[r²SCAN+rVV10] orthorhombic Zn2SnO4(101) [spinel (111)]/trigonal Hf2N2S(0001) interface: interfacial work of separation = 1.60 J/m2, shortest nearest-neighbor distance across the interface = 1.87 Å, interfacial dipole energy = -1.79 eV
[r²SCAN+rVV10] monoclinic V2O5(001)/tetragonal CsAgO(110) interface: interfacial work of separation = 0.66 J/m2, shortest nearest-neighbor distance across the interface = 2.68 Å, interfacial dipole energy = 4.22 eV